DFT results

Bi1 La2 S5 (I4/mmm); r2SCAN+rVV10; volume 24.2 Å³/atom